At the r2SCAN+U+rVV10 level, CsMnBr3 (cesium manganese bromide) [P63/mmc] shows a stiffness coefficient c11 of 35.1 GPa, a stiffness coefficient c12 of 11.9 GPa, a stiffness coefficient c13 of 7.1 GPa, a stiffness coefficient c33 of 46.0 GPa and a stiffness coefficient c44 of 3.9 GPa. As measured, CsMnBr3 (P63/mmc) has a C33 of 39.3 GPa (single crystal, 298 K, ultrasonic phase comparison) and a C44 of 2.9 GPa (single crystal, 298 K, ultrasonic phase comparison).